α-cristobalite SiO2(101) terminated by 4.9 non-geminal single silanol groups per nm², reaction O-Ru(EtCp)* + N2H4 → O-Ru(NHNH2)* + EtCpH (co-reactant's ligand exchange; following O-H* + Ru(EtCp)(dmpd) → O-Ru(EtCp)* + Hdmpd; the grafted Ru is bonded to one O and one OH of the surface; dmpd = 2,4-dimethylpentadienyl), slab model with a 1.63 nm² lateral cell
functional: transition-state theory on rev-vdW-DF2//r2SCAN+rVV10
remark: r2SCAN+rVV10 missed its lab check on barriers; a spin crossing wasn't calculated; the products lie above the transition state; the reference surface relaxed to a lower form
log10 k (s⁻¹) for barrier crossing from the adsorbed state, 100 °C: -6.7
log10 k (s⁻¹) for barrier crossing from the adsorbed state, 200 °C: -2.7
log10 k (s⁻¹) for barrier crossing from the adsorbed state, 300 °C: -0.1
log10 k (s⁻¹) for barrier crossing from the adsorbed state, 400 °C: 1.8

adsorbate-free Cu (111) facet, surface Cu atom (bonded to 9 Cu, and to S of the adsorbate; level with the adsorbate-free surface's top heavy atom; one of 2 alike) beside reacted SOCl2 (split into OS (on Cu) and 2 × Cl (on Cu)), at a coverage of 1.14/nm²
functional: PBEsol ΔSCF on r2SCAN+rVV10 geometries
remark: other products may be lower
Fermi-referenced Cu 2p3/2 XPS binding energy calibrated to a single measured peak: 932.87 eV
binding energy offset of the copper 2p3/2 photoemission peak from the substrate's own peak: 0.06 eV

the gas-phase ion-pair formation e⁻ + GeF4(PMe3) → GeF4⁻ + PMe3⁺ + e⁻
functional: ωB97M-V//ωB97X-D3(BJ)
remark: not checked against measurements
thermodynamic threshold energy at 0 K: 7.13 eV

interstitial Na in densified vitreous SiO2, defect charge +1, ensemble average over cells
functional: r2SCAN+rVV10 on r2SCAN geometries
remark: not checked against measurements; the glass is a bond-switching model
migration barrier over 10 Å from the lowest-energy site: 0.96 eV